DFT results

Ag in fcc Cu: grain-boundary diffusion, Σ9 (221)[1-10] symmetric tilt
functional: DFT (PBEsol)
remark: the same calculation in r2SCAN missed its lab check; may depend on the cell's width
Arrhenius activation energy for diffusion along [1-10], including any point-defect formation term: 0.90 eV
activation energy in the easiest direction minus the bulk value: -1.02 eV
activation energy of the triple product sδD_gb minus that of bulk diffusion (easiest direction): -1.25 eV